Simulation summary

clean Ru(0001) surface, surface Ru atom (bonded to H and 9 Ru; level with the adsorbate-free surface's top heavy atom) beside intact adsorbed SiH2(NEt2)2, at a coverage of 0.63/nm² by r2SCAN on r2SCAN+rVV10 geometries (remark: at best metastable, as a reacted form is lower) -> Bader charge of Ru (ground state) -0.04 e, Bader charge of Ru (with the core hole, counting its charge) -0.31 e
single interstitial Ru atom in a-SiBCN:H with 8% H, in the -1 charge state, mean over the most stable site of each cell by r2SCAN (remark: the glass is a bond-switching model; charge or spin leaves the guest in some cells; the guest binds to a flaw of the glass in some cells) -> Bader charge of Ru -0.01 e
Ge(100)-(2×1), with one OH and one H on each dimer, and every OH on the same side of the row, Ru atom (in HO4Ru; bonded to 4 O) of reacted RuO4 (turned into HO4Ru (with H from the slab, on Ge)), coverage 0.78 per nm² by r2SCAN on r2SCAN+rVV10 geometries (remark: other products may be lower) -> Bader charge of Ru (ground state) 1.49 e